At the DFT (PBEsol) level, Hg3ZnS2Te2 (Cm) shows a mean distance from S to its 4 nearest neighbours of 2.525 Å.
According to DFT (PBEsol), MgCd2ZnTe3S (P1) has a mean distance from S to its 4 nearest neighbours of 2.484 Å.
According to DFT (PBE), Cd4SeS2Te (Pm) has a mean distance from S to its 4 nearest neighbours of 2.591 Å and a mean distance from Se to its 4 nearest neighbours of 2.691 Å.
According to DFT (PBEsol), LiGaSeS (Cm) has a mean distance from S to its 4 nearest neighbours of 2.366 Å and a mean distance from Se to its 4 nearest neighbours of 2.464 Å.
At the DFT (PBEsol) level, Mg3Cd3Zn6Se8S4 (Cm) shows a mean distance from S to its 4 nearest neighbours of 2.410 Å and a mean distance from Se to its 4 nearest neighbours of 2.524 Å.
At the DFT (PBEsol) level, MgCd2ZnTeS3 (P1) shows a mean distance from S to its 4 nearest neighbours of 2.474 Å.
According to DFT-LDA, CdZn5S3Se3 (Cm) has a mean distance from S to its 4 nearest neighbours of 2.337 Å.
At the DFT (PBE) level, AuCu2AsSe3S (Cm) shows a mean distance from S to its 4 nearest neighbours of 2.354 Å and a mean distance from Se to its 4 nearest neighbours of 2.494 Å.